When cyclo[CH2CHCHCHCHCHCHCH] adsorbed on Al-terminated θ-CuAl2(001) is calculated with rev-vdW-DF2, the Bader charge on the adsorbate (net) is -1.87 e, the adsorbate-induced work function change, one adsorbate per 1.46 nm² is -0.03 eV and the maximum harmonic vibrational wavenumber of the adsorbate is 3031 cm-1.
When SiF2 adsorbed on amorphous SiO2 with 4.1 OH per nm² (coverage 0.69 per nm², intact) is calculated with r2SCAN+rVV10 (remark: one small patch, and a learned potential made the glass; the surface is metastable, as it has a lower form; at best metastable, as a reacted form is lower in r2SCAN+rVV10), the Bader charge on the adsorbate (net, positive for electron loss) is -0.01 e and the ΔE_vac on adsorption is 0.47 eV.
We ran r2SCAN+rVV10 on H2O on an AlN(10-10) slab terminated by one NH2 per top Al atom and one H per top N atom (coverage 1.08 per nm², intact) and found that its Bader charge on the adsorbate (net, positive for electron loss) is -0.07 e and its ΔE_vac on adsorption is 0.43 eV.
When O adsorbed on the Co/Si-terminated CoSi(100) surface with 15.4 preadsorbed Si atoms per nm² (1.17 nm² cell) is calculated with rev-vdW-DF2, the Bader charge on the adsorbate (net) is -1.61 e, the work function change upon adsorption, ΔΦ is 0.10 eV and the maximum harmonic vibrational wavenumber of the adsorbate is 604 cm-1.
When O atom adsorbed on Mo(110) at an O precoverage of 10.7 nm⁻² (1.12 nm² cell) is calculated with rev-vdW-DF2 (remark: the layer has a lower arrangement that the search missed), the Bader charge on the adsorbate (net) is -1.01 e, the work function change upon adsorption, ΔΦ is 0.29 eV and the maximum harmonic vibrational wavenumber of the adsorbate is 557 cm-1.
When Al/Sc-terminated Al3Sc(111) with adsorbed CH2CC is calculated with rev-vdW-DF2, the Bader charge on the adsorbate (net) is -1.72 e, the adsorbate-induced work function change, one adsorbate per 1.16 nm² is -0.20 eV and the maximum harmonic vibrational wavenumber of the adsorbate is 3001 cm-1.
We ran r2SCAN+rVV10 on WOCl4 adsorbed on silicon (100)-(2×1) terminated with one H per dimer atom (coverage 0.85 per nm², intact) (remark: the gap nearly closes, so it's sensitive to the cell and method) and found that its Bader charge on the adsorbate (net, positive for electron loss) is -0.10 e and its ΔE_vac on adsorption is 0.53 eV.
We ran rev-vdW-DF2 on cyclo[C(CH2CH3)CHCH(O)CHCH](ads) on Ru(10-11) and found that its Bader charge on the adsorbate (net) is -0.92 e, its adsorbate-induced work function change, one adsorbate per 0.93 nm² is -0.98 eV and its maximum harmonic vibrational wavenumber of the adsorbate is 3054 cm-1.
We ran rev-vdW-DF2 on Rh(C2H4)(CO)2* on Rh(111) and found that its Bader charge on the adsorbate (net) is -0.33 e, its adsorbate-induced work function change, one adsorbate per 1.01 nm² is -0.24 eV and its maximum harmonic vibrational wavenumber of the adsorbate is 3133 cm-1.
When OH adsorbed on hydroxylated monoclinic HfO2(001), with 7.6 bridging OH per nm² (coverage 0.95 per nm², intact) is calculated with r2SCAN+rVV10, the Bader charge on the adsorbate (net, positive for electron loss) is -0.41 e, the ΔE_vac on adsorption is -0.15 eV and the size of the Hirshfeld-partitioned spin moment on the adsorbed species is 0.42 μ_B.
When Co/Si-terminated CoSi2(110) with adsorbed SiHF2 is calculated with rev-vdW-DF2, the Bader charge on the adsorbate (net) is -0.11 e, the adsorbate-induced work function change, one adsorbate per 1.21 nm² is 0.23 eV and the maximum harmonic vibrational wavenumber of the adsorbate is 1634 cm-1.
We ran r2SCAN+rVV10 on HNEt2 adsorbed on bare Ge(100), with buckled dimers (p(2×2)) (coverage 0.78 per nm², intact) and found that its Bader charge on the adsorbate (net, positive for electron loss) is 0.12 e and its ΔE_vac on adsorption is -0.97 eV.
We ran r2SCAN+rVV10 on Zr(NEtMe)4 adsorbed on bare TiN(100) (coverage 0.56 per nm², intact) and found that its Bader charge on the adsorbate (net, positive for electron loss) is -0.29 e and its adsorption-induced work function change is -0.35 eV.
When SiHF adsorbed on silicon-terminated C54-TiSi2(111) after deposition of 17.6 at./nm² of silicon (1.36 nm² cell) is calculated with rev-vdW-DF2 (remark: the surface itself rearranges; the layer rearranges into a lower form than its reference; the layer has a lower arrangement that the search missed; the search may have missed a lower arrangement of the layer), the Bader charge on the adsorbate (net) is 0.04 e, the work function change upon adsorption, ΔΦ is 0.18 eV and the maximum harmonic vibrational wavenumber of the adsorbate is 2121 cm-1.
We ran r2SCAN+rVV10 on SO2 adsorbed on Ir(111), with a quarter layer of O in fcc hollows (2×2) (coverage 0.98 per nm², intact) (remark: a bond of the surface opens) and found that its Bader charge on the adsorbate (net, positive for electron loss) is 0.24 e and its adsorption-induced work function change is 0.13 eV.
We ran rev-vdW-DF2 on CHCHCCHCHC* on Co(0001) and found that its Bader charge on the adsorbate (net) is -1.32 e, its adsorbate-induced work function change, one adsorbate per 0.85 nm² is -0.81 eV and its maximum harmonic vibrational wavenumber of the adsorbate is 3056 cm-1.